{"formula": "Hf2VRh", "sg": "P4/mmm, #123", "case": "(110) slab, 9.1 Å thick film", "xc": "CHGNet 0.3.0 (machine-learned potential)", "surface energy per unit area [J m⁻²]": 1.22}
{"formula": "ordered In0.5Ga0.5P", "sg": "P3m1, #156", "case": "(11-20) slab, 4.0 Å thick film", "xc": "HSE06@PBE", "electron affinity [eV]": 3.51}
{"formula": "AuCuSn2", "sg": "Imm2, #44", "case": "(010) slab, 16.0 Å thick film", "xc": "PBE", "⟨d_NN⟩ [Å]": 2.679, "geometric slab thickness excluding atomic radii [Å]": 15.76, "shortest interatomic distance [Å]": 2.500}
{"formula": "Na2MnCl4", "sg": "Pbam, #55", "xc": "WC+U", "magnetic moment [μB/atom]": 0.71}
{"formula": "ordered Ga0.2Al0.8Sb", "sg": "Imm2, #44", "case": "(100) slab, 4.4 Å thick film", "xc": "PBEsol", "⟨d_NN⟩ [Å]": 2.618, "geometric slab thickness excluding atomic radii [Å]": 2.763, "shortest interatomic distance [Å]": 2.600}
{"formula": "disilicon dinitride oxide (Si2N2O)", "sg": "Cmc2_1, #36", "case": "sulfur substituting for nitrogen, 1/12 substitution", "xc": "optB88-vdW", "remark": "doubtful: it includes the strain energy of another functional's geometry", "ΔE_sub [eV]": 4.82}
{"formula": "scandium oxide (Sc2O3)", "sg": "R-3c, #167", "experiment": "Sc2O3 (Ia-3): formation enthalpy -1906.7 kJ/mol (298 K)", "xc": "r²SCAN", "formation enthalpy [eV atom⁻¹]": -3.84}
{"formula": "NaCuAs", "sg": "P6_3/mmc, #194", "xc": "r²SCAN", "remark": "doubtful", "DOS within ~0.4 eV of E_F [states/eV per atom]": 0.533}
{"formula": "AgCuIn4", "sg": "I422", "case": "neutral In-on-Cu antisite, 24-atom cell, from the pure elements", "xc": "LDA", "remark": "doubtful: it includes the strain energy of another functional's geometry", "ΔE_f [eV]": -0.03}
{"formula": "ordered Hf0.5Ti0.5O2", "sg": "P2/c, #13", "case": "(001) slab, 7.6 Å thick film", "xc": "r²SCAN", "remark": "doubtful: it includes the strain energy of another functional's geometry", "surface energy per unit area [J m⁻²]": 1.25}
{"formula": "ordered Sc0.6In0.4N", "sg": "C2/m, #12", "xc": "PBEsol", "calculated maximum gap around the Fermi energy [eV]": 1.167, "calculated energy gap between occupied and unoccupied states [eV]": 1.167}
{"formula": "aluminum tantalate (AlTaO4)", "sg": "I4_1md, #109", "case": "(110) slab, 9.2 Å thick film", "xc": "HSE06@PBE", "calculated lowest direct bandgap [eV]": 5.002}
{"formula": "CoPt", "sg": "R-3m", "case": "(11-20) surface, 5.3 Å film", "xc": "r²SCAN", "remark": "doubtful: it includes the strain energy of another functional's geometry", "surface energy per unit area [J m⁻²]": 2.04}
{"formula": "orthorhombic NiGe", "sg": "Pnma", "case": "(100) surface, 5.4 Å film", "xc": "PBE", "DOS within ~0.2 eV of E_F [states/eV per atom]": 0.646}
{"formula": "Ti3W3Ir2", "sg": "Pmm2, #25", "case": "tantalum substituting for tungsten (site 1 of 2), with 8.33% tantalum", "xc": "r²SCAN", "DOS within ~0.4 eV of E_F [states/eV per atom]": 0.660}
{"formula": "Cs2PtC2", "sg": "P-3m1, #164", "case": "gold substituting for platinum, 1/6 substitution", "xc": "PBEsol", "remark": "doubtful: the moment doesn't fit the electron count, so bands are partly filled on this k-mesh", "total spin moment m_s of the cell [Bohr magnetons]": 0.778, "maximum spin magnetic moment on a single atom [Bohr magnetons]": 0.023}
{"formula": "3R-niobium diselenide", "sg": "R3m, #160", "case": "two-dimensional (2D) nanosheet, 3 layers thick", "xc": "PBE+D3(BJ)", "cleavage energy E_cl [J m⁻²]": 0.63}
{"formula": "MgSn3O4", "sg": "I4mm", "xc": "PBEsol+D3", "mean atomic volume [Å³/atom]": 16.7}
{"formula": "Si5C", "sg": "Imm2, #44", "case": "(100) slab, 5.3 Å thick film", "xc": "SCAN", "remark": "doubtful: it includes the strain energy of another functional's geometry", "surface energy per unit area [J m⁻²]": 1.62}
{"formula": "InGa5P3Sb2As", "sg": "Pm", "xc": "PBE+SOC", "remark": "doubtful: it includes the strain energy of another functional's geometry", "formation enthalpy [eV atom⁻¹]": -0.24}
{"formula": "tetragonal barium tetrafluorostannate", "case": "bismuth substituting for tin, 1/4 substitution", "xc": "LDA", "remark": "doubtful", "total spin moment m_s of the cell [Bohr magnetons]": 0.333, "maximum spin magnetic moment on a single atom [Bohr magnetons]": 0.093}
{"formula": "ordered Hf0.25Ti0.75O2", "sg": "Cmmm, #65", "case": "neutral vacancy on the titanium sublattice (site 1 of 2), supercell of 24 atoms", "xc": "PBEsol", "total spin moment m_s of the cell [Bohr magnetons]": 3.969, "maximum spin magnetic moment on a single atom [Bohr magnetons]": 0.317}
{"formula": "SrCu2Ga", "sg": "R-3m, #166", "case": "cadmium substituting for gallium, with 25% cadmium", "xc": "vdW-DF-cx", "DOS within ~0.4 eV of E_F [states/eV per atom]": 0.475}
{"formula": "WC-type tantalum nitride", "case": "(11-20) slab, 7.3 Å thick film", "xc": "PBE", "surface energy per unit area [J m⁻²]": 3.18}
{"formula": "SnBiSbTe4", "sg": "R3m, #160", "xc": "PBE0", "calculated lowest direct bandgap [eV]": 1.069}
{"formula": "diaboleite (H4Pb2CuO4Cl2)", "case": "neutral vacancy on the lead sublattice, supercell of 26 atoms", "xc": "PBEsol", "total spin moment m_s of the cell [Bohr magnetons]": 0.000, "maximum spin magnetic moment on a single atom [Bohr magnetons]": 0.000}
{"formula": "PtNiGe2", "sg": "Pmn2_1, #31", "xc": "rev-vdW-DF2", "calculated band gap [eV]": 0.00}
{"formula": "chromium sulfide bromide (CrSBr)", "sg": "Pmmn, #59", "case": "two-dimensional (2D) nanosheet, 2 layers thick", "xc": "r2SCAN+rVV10", "electron affinity [eV]": 5.49}
{"formula": "CoNiAl5", "sg": "Cm, #8", "xc": "MACE-MPA-0 (machine-learned potential)", "mean atomic volume [Å³/atom]": 13.8}
{"formula": "rocksalt rubidium fluoride", "sg": "Fm-3m, #225", "case": "(001) slab, 14.0 Å thick film", "xc": "HSE06@PBE", "ionization potential (IP) [eV]": 7.46}
{"formula": "InBP2", "sg": "P3m1, #156", "case": "(11-20) slab, 7.3 Å thick film", "xc": "WC", "remark": "doubtful: it includes the strain energy of another functional's geometry", "surface energy per unit area [J m⁻²]": 0.16}
{"formula": "BaMg2", "case": "thin film exposing the (10-10) face, roughly 11 Å in thickness, outermost Mg sites occupied by Cd", "xc": "vdW-DF-C09", "DOS within ~0.2 eV of E_F [states/eV per atom]": 0.838}